DFT results

* O vacancy with added S near the amorphous HfO2/amorphous In2O3 interface, 0.6 Å deep in a-In2O3, measured from interface 1: r2SCAN (remark: one site in one model; one charge is only metastable; the glass itself may hold the carrier; includes a wider rearrangement of the stack; the same calculation in HSE06 missed its lab check) Et − Ev (+2/+1), a-In2O3 1.55 eV